Calculated properties

gas-phase bond fission of POI yielding PO + I; B2GP-PLYP-D3(BJ)//ωB97X-D3(BJ) (remark: not checked against measurements); dissociation energy at 0 K: 2.29 eV
shorted metal-ferroelectric-metal structure of Pca2_1 ZrO₂(111) with N-terminated WN(0001) as top and bottom electrodes, sharp-interface monodomain model, 6 cation planes, WN (NiAs prototype) strained to the film's in-plane cell, cubic fluorite reference for P; TASK on r2SCAN+rVV10 geometries (remark: the same calculation in r2SCAN+rVV10 missed its lab check; an electrode reconstructed; includes any change in the interface's bonding); electron barrier change ΔΦn upon polarization switching (away from the electrode minus toward it): 1.05 eV